Simulation summary

Formula; Space group; Case; Functional; Remark; Result
LaInO3; Imma; electrons; HSE06 + spin-orbit coupling; -; "highest power factor over relaxation time (300 K) 2.8 ×10¹⁰ W/(m K² s); highest power factor over relaxation time (600 K) 7.7 ×10¹⁰ W/(m K² s); highest power factor over relaxation time (900 K) 14 ×10¹⁰ W/(m K² s)"
calcium magnesium silicide; Pnma, No. 62; -; r2SCAN + spin-orbit coupling; The undoped crystal's own electrons and holes change the coefficient by 10 μV/K or more up to 10¹⁸ per cm³ at 300 K, up to 10¹⁹ at 600 K and up to 10²⁰ at 900 K, and the second set's often at heavier doping and lower temperature too. Those values, of which some even have their sign reversed, hang on the gap, and on giving electrons and holes the same relaxation time. r2SCAN usually makes a gap too narrow. HSE06 gives these bands a gap of 0.29 eV; "undoped carriers of each sign (300 K) 8.2e+17 per cm³; undoped carriers of each sign (600 K) 1.2e+19 per cm³; undoped carriers of each sign (900 K) 4.1e+19 per cm³"
GaIn3O6; Ia-3, No. 206; -; r2SCAN; without LO-TO splitting; highest zone-center phonon 642 cm-1
Ga2TeS4; I4/m; -; r2SCAN+rVV10; -; "nearest neighbours (Ga–S) 2.30 Å; nearest neighbours (Te–S) 2.70 Å"
HfH2Te; R3m, No. 160; -; r2SCAN; -; "rms displacement at 298 K (Hf, c) 0.063 Å; rms displacement at 298 K (Hf, perpendicular to c) 0.070 Å; rms displacement at 298 K (H, c) 0.158 Å; rms displacement at 298 K (H, perpendicular to c) 0.147 Å; rms displacement at 298 K (Te, c) 0.064 Å; rms displacement at 298 K (Te, perpendicular to c) 0.071 Å"
La2MgPtO6; P21/c; -; r2SCAN; -; "rms displacement at 298 K (Pt, a) 0.053 Å; rms displacement at 298 K (Pt, b) 0.052 Å; rms displacement at 298 K (Pt, c) 0.053 Å; rms displacement at 298 K (O, a) 0.082 Å; rms displacement at 298 K (O, b) 0.086 Å; rms displacement at 298 K (O, c) 0.084 Å"
Ba3Si2B6O16; P-1, No. 2; -; r2SCAN; -; static dielectric constant 8.2
CuSrP2O7; P2_1/c, No. 14; -; r2SCAN; without LO-TO splitting; highest zone-center phonon 1193 cm-1
AlScAg2Te4; I-4, No. 82; -; r2SCAN and r2SCAN+rVV10; signs depend on the cell's orientation; "electrons' part of the Pockels coefficient (r41) -5.38 pm/V; electrons' part of the Pockels coefficient (r63) -5.36 pm/V; electrons' part of the Pockels coefficient (r13) 0.39 pm/V; electrons' part of the Pockels coefficient (r51) 0.39 pm/V"
cobalt phosphosulfide; Pbca, No. 61; temp. 300 K; r2SCAN; -; "frequency below which heat is carried (50%) 137 cm-1; frequency below which heat is carried (90%) 243 cm-1"
ScZn2BiO6; R3, No. 146; -; r2SCAN; -; "strongest Raman line 642 cm-1; strongest Raman line percent of area 52; strongest Raman line efficiency 1700 ×10⁻⁹ per cm per sr; total Raman efficiency 3200 ×10⁻⁹ per cm per sr; mean electronic permittivity 5.04"
MgZr2O5; Cmcm; -; r2SCAN; without LO-TO splitting; highest zone-center phonon 728 cm-1